Task: estimate the PET-OMAD-S (machine-learned potential) result for As4BGa4Sb in Imm2.
Answer: bulk modulus B0 70 GPa

Task: estimate the PET-OMat-S (machine-learned potential) result for Hf2NZr in P4/nmm.
Answer: bulk modulus B0 127 GPa